DFT results

## orthorhombic AgYSSe (space group Cmm2)
r2SCAN+D3(BJ)-ATM results
theoretical smallest direct gap: 1.319 eV

## trigonal InGa2Al3Sb6 (indium gallium aluminum antimonide) (space group P3m1), at 1 GPa
HSE06 results
theoretical smallest direct gap: 0.843 eV

## trigonal AlBNP (space group P3m1), -3% uniaxial strain along [1-100], other dimensions held
HSE06 results
theoretical smallest direct gap: 2.164 eV

## monoclinic AlSiTe3 (space group C2/m)
HSE06 results
theoretical smallest direct gap: 1.810 eV

## w-InN, +1.5% shear strain between [1-100] and [0001]
r2SCAN+D3(BJ) results
remark: doubtful: the gap is so narrow that the bands may be crossed or inverted
theoretical smallest direct gap: 0.089 eV
experiment: unstrained InN (P63mc): band gap = 0.7 eV (300 K, direct)

## rhombohedral MgGe3S2Se2 (space group R-3m)
LDA (VWN) results
theoretical smallest direct gap: 0.386 eV

## monoclinic LiInZrSe3 (lithium indium zirconium selenide) (space group P21/m)
HSE06 results
theoretical smallest direct gap: 0.953 eV
hole effective mass mh* harmonically averaged over directions: 0.439 m_0

## ZnAs (space group Pbca), -1.6% uniaxial strain along [010]
HSE12s results
theoretical smallest direct gap: 1.437 eV

## tetragonal AuInS2 (gold indium sulfide) (space group I-42d)
HSE06 results
theoretical smallest direct gap: 0.382 eV
hole effective mass mh* harmonically averaged over directions: 0.169 m_0

## trigonal AlBiO4 (aluminum bismuth oxide) (space group P3121)
PBEsol results
theoretical smallest direct gap: 1.288 eV

## tetragonal ordered Ge0.5Si0.5C (space group P-4m2)
HSE06 results
theoretical smallest direct gap: 2.660 eV

## Ba2Lu2O5 (space group P4/mmm)
DSH+SOC results
theoretical smallest direct gap: 4.704 eV